Simulation summary

PBE run on Hf₂RuNi (space group P4/mmm), (110) face, 6.8 Å film finished: surface energy γ = 1.8 J m-2
PBEsol run on PtPdGeSi (space group Pmn21), (100) surface, 7.2 Å film finished: surface energy γ = 1.5 J m-2
PBE run on BaSi (space group Cmcm), (001) surface, 8.3 Å film finished: surface energy γ = 0.5 J m-2
optB88-vdW run on bcc niobium, (111) face, 5.7 Å film (remark: doubtful: it includes the strain energy of another functional's geometry) finished: surface energy γ = 2.5 J m-2; vs observed: Nb (Im-3m): mean surface energy 2.1 J/m² (high temperature, near melting point)
PET-OMat-S (machine-learned potential) run on zinc-blende gallium bismuthide, (110) face, 13.4 Å film finished: surface energy γ = 0.3 J m-2
PBEsol run on TiVSi₄ (space group F222), (110) face, 6.1 Å film finished: surface energy γ = 2.7 J m-2
PBEsol run on PbSnSeTe (space group R3m), (11-20) surface, 8.9 Å film (remark: doubtful: it includes the strain energy of another functional's geometry) finished: surface energy γ = 0.3 J m-2
LDA run on Ni₂Ge (dinickel germanide) (space group P6₃/mmc), (101̄0) face, 13.8 Å film (remark: doubtful: it includes the strain energy of another functional's geometry) finished: surface energy γ = 2.2 J m-2
PBEsol run on Ca₂AgGe (space group Amm2), (010) face, 5.8 Å film finished: surface energy γ = 0.8 J m-2
PBE run on wurtzite ZnTe (space group P63mc), (10-10) surface, 7.5 Å film finished: surface energy γ = 0.2 J m-2; vs observed: ZnTe (F-43m): surface energy 0.56 J/m² ((110) face, fracture energy, fracture experiments)
rigid-ion Morse (force field) run on TiSnO₄ (space group Cmmm), (100) face, 10.0 Å film finished: surface energy γ = 1.9 J m-2
MACE-MPA-0 (machine-learned potential) run on Ta₂Si (ditantalum silicide) (space group I4/mcm), (101) face, 9.7 Å film finished: surface energy γ = 2.5 J m-2
PW91 run on GeSiN₂O (space group P2₁), (100) face, 9.6 Å film (remark: doubtful: it includes the strain energy of another functional's geometry) finished: surface energy γ = 1.7 J m-2
PET-OMat-S (machine-learned potential) run on TaGa₂Al (space group I4̄m2), (100) face, 5.7 Å film finished: surface energy γ = 1.7 J m-2
rVV10 run on GeAlAsSe (space group P4/mmm), (110) surface, 10.9 Å film (remark: doubtful: it includes the strain energy of another functional's geometry) finished: surface energy γ = 0.4 J m-2
PBE run on InI (indium(I) iodide) (space group Cmcm), (001) face, 9.3 Å film (remark: doubtful: it includes the strain energy of another functional's geometry) finished: surface energy γ = 0.1 J m-2
LDA run on ThCr2Si2-type LaPd₂As₂, (100) face, 6.4 Å film finished: surface energy γ = 1.3 J m-2
PBEsol run on NiPdSi₂ (space group P2₁), (100) face, 9.0 Å film finished: surface energy γ = 1.1 J m-2
LDA run on Fe₄Co (space group C2/m), (100) face, 10.4 Å film (remark: doubtful: it includes the strain energy of another functional's geometry) finished: surface energy γ = 4.1 J m-2
PBEsol run on YSc2N3 (space group I4/mmm), (110) surface, 4.6 Å film finished: surface energy γ = 1.1 J m-2
PBE+D3(BJ) run on Al₂GaB₃N₃P₃ (space group P31m), (101̄0) face, 4.8 Å film finished: surface energy γ = 1.8 J m-2
SevenNet-0 (machine-learned potential) run on Cu2GeTe3 (space group Imm2), (100) surface, 4.3 Å film finished: surface energy γ = 0.2 J m-2
WC run on Li4SrN2 (space group I41/amd), (110) surface, 6.7 Å film finished: surface energy γ = 1.6 J m-2
PBE run on Ta₃CN₂ (space group Amm2), (010) face, 13.7 Å film (remark: doubtful: it includes the strain energy of another functional's geometry) finished: surface energy γ = 3.3 J m-2